α-Al2O3, carbon-on-oxygen substitution, charge +1, spin 1/2, about C1 symmetry, nucleus: Al with 5 O at 1.81 to 2.06 Å, 2.41 Å from the atom with the most spin / PBEsol on HSE06 geometries (remark: this charge is never the stable one; the isotropic part lacks core polarization) / a_iso(²⁷Al): 18.4 MHz / ²⁷Al anisotropic hyperfine constant b (A∥ = a + 2b): 5.01 MHz
wurtzite AlN, nitrogen interstitial, charge +2, spin 1/2, about C1 symmetry, nucleus: Al with 4 N at 1.82 to 1.93 Å, 1.93 Å from the atom with the most spin / HSE06 (remark: the isotropic part lacks core polarization) / a_iso(²⁷Al): 5.87 MHz / ²⁷Al anisotropic hyperfine constant b (A∥ = a + 2b): 3.12 MHz